DFT results

At the r2SCAN with HSE06 band edges level, the Nd self-interstitial in α-NdB₃O₆ shows a zero-phonon line for hole capture in charge state +2 of 4.15 eV, an E_rel (h⁺ capture at q = +2) of 0.97 eV, a mean phonon energy ħω for hole capture at q = +2 of 68 meV, a classical hole capture barrier from the configuration coordinate diagram (initial charge +2) of 2.62 eV, a luminescence band maximum for radiative capture of a hole by the defect with charge +2 of 3.19 eV and an emission linewidth at 300 K for hole capture by the +2 charge state of 0.65 eV.
At the r2SCAN+rVV10 with HSE06 band edges level, interstitial Te in BiSb3Te6 (Cm) (remark: further charges may be stable) shows an E_ZPL (electron capture, initial charge +2) of 0.29 eV, a lattice relaxation energy for electron capture by the +2 charge state of 0.28 eV, a ⟨ħω⟩ (e⁻ capture, initial q = +2) of 11 meV, a lower bound to the Huang-Rhys S factor for electron capture at a centre in charge state +2 of 26.7 and a classical nonradiative multiphonon (NMP) barrier for electron capture in charge state +2 of 0.00 eV.